When an O atom (bonded to 1 In, 1 Ga and 1 Zn; 3.98 Å from the defect) at interstitial H (charge +1; as a hydroxyl; nearest metals Zn at 2.5 Å, In at 2.6 Å, Zn at 2.6 Å, Ga at 2.7 Å and Zn at 2.9 Å) in amorphous InGaZnO4 with a low mass density of 5.53 g cm⁻³ is calculated with DFT (r2SCAN) (remark: such values missed their lab check; a learned potential made the glass; the structure isn't a minimum in HSE06; includes a lasting rearrangement of the glass), the quadrupole coupling C_Q of ¹⁷O is 4.69 MHz and the field-gradient asymmetry η is 0.79.
We ran DFT (r2SCAN) on an O atom (bonded to 3 In and 1 Zn; 2.65 Å from the defect) at an O vacancy (charge 0; the missing O was bonded to 1 In and 3 Zn; nearest metals In at 1.5 Å, Zn at 1.5 Å, Zn at 2.4 Å, Zn at 2.9 Å and In at 3.5 Å) in amorphous In-Ga-Zn oxide (In:Ga:Zn = 5:1:6) (remark: such values missed their lab check; a learned potential made the glass; it may ionize in a larger cell; the sign means little, as η is near 1) and found that its quadrupole coupling C_Q of ¹⁷O is 1.61 MHz and its field-gradient asymmetry η is 0.93.